Zn4(P2S6)3 in C2/m by r2SCAN+rVV10 → rms displacement at 298 K (S, a) 0.134 Å, rms displacement at 298 K (S, b) 0.142 Å, rms displacement at 298 K (S, c) 0.146 Å
Ca6Bi2AsP in P2_1/c by r2SCAN+rVV10 → rms displacement at 298 K (Ca, a) 0.137 Å, rms displacement at 298 K (Ca, b) 0.129 Å, rms displacement at 298 K (Ca, c) 0.138 Å, rms displacement at 298 K (Bi, a) 0.131 Å, rms displacement at 298 K (Bi, b) 0.119 Å, rms displacement at 298 K (Bi, c) 0.132 Å
(NH4)2S2O8 in P2_1/c by r2SCAN+rVV10 → rms displacement at 298 K (N, a) 0.151 Å, rms displacement at 298 K (N, b) 0.146 Å, rms displacement at 298 K (N, c) 0.150 Å, rms displacement at 298 K (H, a) 0.240 Å, rms displacement at 298 K (H, b) 0.239 Å, rms displacement at 298 K (H, c) 0.256 Å
CsCuS in Cmcm by r2SCAN+rVV10 → rms displacement at 298 K (Cs, a) 0.164 Å, rms displacement at 298 K (Cs, b) 0.171 Å, rms displacement at 298 K (Cs, c) 0.180 Å, rms displacement at 298 K (Cu, a) 0.174 Å, rms displacement at 298 K (Cu, b) 0.154 Å, rms displacement at 298 K (Cu, c) 0.128 Å
FrK4F5 in C2/m by DFT-r2SCAN → rms displacement at 298 K (F, a) 0.144 Å, rms displacement at 298 K (F, b) 0.141 Å, rms displacement at 298 K (F, c) 0.147 Å
ScMn6Ge6 in P6/mmm by DFT-r2SCAN → rms displacement at 298 K (Sc, c) 0.074 Å, rms displacement at 298 K (Sc, perpendicular to c) 0.078 Å, rms displacement at 298 K (Mn, c) 0.064 Å, rms displacement at 298 K (Mn, perpendicular to c) 0.061 Å, rms displacement at 298 K (Ge, c) 0.060 Å, rms displacement at 298 K (Ge, perpendicular to c) 0.077 Å
Sc3NiSi3 in C2/m by DFT-r2SCAN → rms displacement at 298 K (Sc, a) 0.072 Å, rms displacement at 298 K (Sc, b) 0.072 Å, rms displacement at 298 K (Sc, c) 0.071 Å, rms displacement at 298 K (Ni, a) 0.077 Å, rms displacement at 298 K (Ni, b) 0.075 Å, rms displacement at 298 K (Ni, c) 0.100 Å
AcCl3 (actinium chloride) in P6_3/m by r2SCAN+rVV10 → rms displacement at 298 K (Ac, c) 0.088 Å, rms displacement at 298 K (Ac, perpendicular to c) 0.104 Å, rms displacement at 298 K (Cl, c) 0.110 Å, rms displacement at 298 K (Cl, perpendicular to c) 0.117 Å